Relaxed structures from a DFT study of the ligand transfer F* + Al(CH3)3 → CH3* + AlF(CH3)2, which hands CH3 to the added Zr atom (originally bonded to 6 F) on β-ZrF4(100) with one added ZrF4 unit

They can include metastable forms and reference structures, such as a clean host or a free molecule. Learned potentials proposed many of the starting structures, and made any amorphous part.

A slab (AlC3F132H9Zr33), relaxed in r2SCAN+rVV10 with the first 54 atoms held:
178
Lattice="12.5928 0 0 3.1541 12.1914 0 0 0 32.5" pbc="T T F"
F 8.293 0.229 6.013
F 3.203 1.425 6
F 3.574 6.325 6.014
F 11.076 7.521 6
F 10.513 4.226 6.604
F 6.764 6.041 6.618
F 5.794 10.322 6.604
F 14.638 12.137 6.617
F 1.495 4.386 6.896
F 9.369 10.482 6.896
F 5.878 0.895 7.079
F 13.751 6.991 7.079
F 4.005 3.724 7.285
F 11.879 9.819 7.285
Zr 4.113 1.719 7.613
Zr 2.83 5.574 7.57
Zr 11.987 7.815 7.613
Zr 10.704 11.67 7.57
F 10.845 2.102 8.087
F 6.126 8.197 8.088
F 8.74 5.354 8.188
F 4.021 11.45 8.188
F 11.486 5.972 8.32
F 6.767 12.068 8.32
F 4.787 5.819 8.4
F 12.66 11.915 8.4
Zr 11.532 0.152 8.48
Zr 10.416 4.125 8.471
Zr 6.812 6.248 8.48
Zr 5.697 10.221 8.471
F 7.436 0.999 9.049
F 2.662 2.151 9
F 2.717 7.094 9.049
F 10.536 8.247 9.001
F 0.376 1.393 9.327
F 5.309 2.244 9.284
F 8.855 3.015 9.265
F 12.305 3.808 9.312
F 6.688 4.335 9.289
F 8.249 7.488 9.327
F 13.182 8.34 9.285
F 4.135 9.111 9.265
F 7.586 9.904 9.312
F 14.561 10.431 9.289
F 2.225 4.56 9.396
F 10.1 10.656 9.396
F 10.72 0.757 10.428
Zr 7.088 2.545 10.386
Zr 1.327 2.974 10.4
F 10.132 5.055 10.414
F 6.001 6.853 10.428
Zr 2.369 8.641 10.386
Zr 9.201 9.069 10.4
F 5.413 11.15 10.414
F 14.063 7.052 11.431
F 11.015 9.423 11.419
F 6.189 0.983 11.458
F 1.846 1.197 11.457
F 8.64 1.626 11.485
F 3.101 3.37 11.487
F 5.617 3.499 11.546
F 8.037 4.03 11.465
F 9.706 7.298 11.452
F 3.925 7.739 11.508
F 3.322 10.141 11.473
F 8.663 10.735 11.535
F 12.292 2.454 11.571
F 13.414 4.632 11.568
F 7.551 8.554 11.553
F 13.52 9.579 11.573
F 12.231 0.099 12.349
Zr 9.382 5.383 12.33
F 7.487 6.169 12.314
Zr 4.672 11.487 12.35
Zr 10.61 1.467 12.365
F 10.304 3.482 12.365
Zr 5.891 7.558 12.369
F 5.585 9.595 12.415
F 5.083 5.701 12.816
F 11.389 5.684 12.773
F 6.677 11.809 12.774
F 13.008 11.782 12.766
F 10.593 11.334 12.952
Zr 12.151 9.931 13.122
F 4.624 1.796 13.197
Zr 4.301 3.807 13.171
F 2.681 5.186 13.229
Zr 13.389 5.997 13.183
F 12.447 7.895 13.175
Zr 8.697 12.09 13.17
F 2.215 7.457 13.834
F 9.364 6.732 13.939
F 10.455 9.022 13.884
F 1.492 0.607 13.997
F 9.288 1.796 13.967
F 2.595 2.805 13.95
F 6.274 3.623 14.027
F 8.667 4.333 14.009
F 4.639 7.947 14.04
F 7.138 7.903 14.033
F 8.366 10.198 14.029
F 6.911 1.203 14.077
F 11.798 1.828 14.101
F 13.036 4.038 14.057
F 3.871 10.404 14.06
F 13.977 9.764 14.164
F 11.858 10.888 15.038
F 4.876 0.221 15.145
Zr 0.976 2.312 15.13
Zr 7.852 2.758 15.15
F 4.185 4.413 15.133
F 12.852 6.291 15.121
Zr 8.895 8.391 15.092
Zr 3.053 8.796 15.108
F 10.685 7.606 15.89
F 9.638 3.152 16.119
F 3.533 6.915 16.062
F 2.68 1.458 16.185
F 1.917 3.822 16.232
F 7.257 9.204 16.164
F 9.696 9.962 16.247
F 0.281 0.676 16.295
F 8.266 0.968 16.276
F 6.093 2.318 16.285
F 14.061 8.2 16.253
F 7.488 4.369 16.41
F 8.261 6.934 16.41
F 4.663 9.18 16.446
F 15.083 10.422 16.425
F 12.169 3.065 16.501
Zr 4.539 1.201 17.042
Zr 3.355 5.115 17.048
F 12.152 9.402 17.005
Zr 11.178 11.196 16.991
F 5.419 5.515 17.108
Zr 12.376 7.263 17.169
F 6.782 11.485 17.168
F 11.487 5.433 17.346
F 6.256 0.017 17.421
F 14.078 5.935 17.369
F 4.055 3.179 17.498
F 13.116 11.762 17.6
Zr 6.146 9.687 17.832
Zr 15.169 11.802 17.91
Zr 10.709 3.491 17.983
Zr 7.301 5.799 17.977
F 6.147 7.653 18.032
F 4.508 11.092 18.128
F 9.181 4.907 18.213
F 10.629 7.818 18.355
F 11.756 1.504 18.468
F 9.326 2.327 18.611
F 8.016 9.609 18.598
F 10.71 10.457 18.774
F 4.328 1.028 18.91
F 3.523 5.405 18.9
F 13.099 7.726 18.858
F 8.231 7.069 19.247
F 6.674 4.662 19.335
F 11.597 3.947 19.585
F 14.906 10.975 19.578
F 5.694 9.557 19.813
Zr 9.646 8.695 19.965
H 10.259 6.022 20.656
H 4.686 6.908 20.866
C 10.436 6.999 21.106
F 7.902 8.904 21.138
H 11.518 7.159 21.191
F 10.412 9.846 21.251
H 6.283 6.361 21.351
Al 6.153 8.921 21.503
C 5.504 7.096 21.569
H 10.019 7.013 22.119
H 6.324 11.311 22.383
H 5.114 6.85 22.561
C 5.777 10.411 22.676
H 4.713 10.664 22.677
H 6.049 10.197 23.713
